Computed values

wurtzite BeO (#186), nearest-neighbor B_Be–B_Be pair, defect charge of 0
functional: r2SCAN
Bader charge of O (one atom 1.7 Å from the defect's centre): -1.66 e
Bader charge of O (mean over 2 atoms 1.9 Å from the defect's centre): -1.69 e
Bader charge of O (mean over 2 atoms 2.1 Å from the defect's centre): -1.68 e
Bader charge of Be (one atom 2.2 Å from the defect's centre): 1.72 e
Bader charge of Be (one atom 2.3 Å from the defect's centre): 1.72 e
Bader charge of O (one atom 2.3 Å from the defect's centre): -1.67 e

m-HfO2, Ta_i defect, defect charge of +3
functional: r2SCAN
remark: the ground state's spin is unsure
Bader charge of O (mean over 2 atoms 2.0 Å from the defect's centre): -1.31 e
Bader charge of O (mean over 3 atoms 2.1 Å from the defect's centre): -1.30 e
Bader charge of O (one atom 2.3 Å from the defect's centre): -1.35 e
Bader charge of O (one atom 2.4 Å from the defect's centre): -1.35 e
Bader charge of Hf (one atom 2.5 Å from the defect's centre): 2.33 e
Bader charge of Hf (mean over 2 atoms 2.9 Å from the defect's centre): 2.59 e

bare InP(110), O atom (in O3Ru; bonded to Ru, and to In of the surface) of reacted RuO4 (split into O3Ru (on In and P) and O (on In and P)), coverage 0.68 per nm²
functional: r2SCAN on r2SCAN+rVV10 geometries
remark: other products may be lower; less sure, as electrons probably drifted into a level that the hole pulls down
Bader charge of O (with the core hole, counting its charge): -0.58 e
adsorbate's gain of Bader electrons with the core hole (which overstates the charge transfer): 0.62

hydroxylated hexagonal La2O3(0001) surface at a coverage of 10.0 OH nm⁻², surface O atom (bonded to 2 H and 2 La; donating an H bond to F, donating an H bond to O; 0.2 Å above the adsorbate-free surface's top heavy atom) beside intact adsorbed MoF6, coverage 0.83 × 10¹⁴ cm⁻²
functional: r2SCAN on r2SCAN+rVV10 geometries
remark: one of several forms of this termination; the surface is metastable, as it has a lower form; a bond of the surface opens
Bader charge of O (ground state): -1.36 e

non-crystalline SiO2 carrying 4.1 OH per nm² of surface, surface O atom (bonded to Si, and to Si of the adsorbate; 0.4 Å below the adsorbate-free surface's top heavy atom) beside the adsorbed product of the step O-SiHMe(OEt)* + H2O → O-SiHMe(OH)* + EtOH (earlier: SiHMe(OEt)2 binds at O-H and loses OEt as EtOH), coverage 0.69 × 10¹⁴ cm⁻²
functional: r2SCAN on r2SCAN+rVV10 geometries
remark: one small patch, and a learned potential made the glass; the surface is metastable, as it has a lower form; the product may have lower forms
Bader charge of O (ground state): -1.63 e
Bader charge of O (with the core hole, counting its charge): -0.90 e

monoclinic ZrO2, nearest-neighbor N_O–Nb_Zr pair, charge 0, on the O site with 4 Zr at 2.15 to 2.27 Å, atom: O with 1 Nb at 1.97 Å and 2 Zr at 2.14 to 2.21 Å, 2.0 Å from the defect
functional: r2SCAN
Bader charge of O (ground state): -1.25 e
change in the Bader charge of O (from the perfect crystal): 0.05 e

(001)-oriented monoclinic HfO2 between two (111)-oriented TiN electrodes, O atom (bonded to 3 Hf at 2.01 to 2.12 Å; 2.4 Å from the defect's centre; 3.2 Å into the monoclinic HfO2(001) from the electrode's outer plane) at interstitial H (0.9 Å outside the electrode's outer plane) in a stack
functional: r2SCAN
remark: one small model of the interface
Bader charge of O (ground state): -1.34 e
gain of electrons on the atom with a core hole (in the bands within about 1 eV of the Fermi level): 0.00

non-crystalline InGaZnO4 carrying 6.9 OH per nm² of surface, surface O atom (bonded to 2 Zn, and to Zr of the adsorbate; 0.3 Å below the adsorbate-free surface's top heavy atom) beside the adsorbed product of the step O-H* + O-ZrCl3* → (O)2ZrCl2* + HCl (earlier: ZrCl4 binds at O-H and loses Cl as HCl), coverage 0.86 × 10¹⁴ cm⁻²
functional: r2SCAN on r2SCAN+rVV10 geometries
remark: one small patch, and a learned potential made the glass; the surface is metastable, as it has a lower form; the product may have lower forms
Bader charge of O (ground state): -1.25 e
Bader charge of O (with the core hole, counting its charge): -0.77 e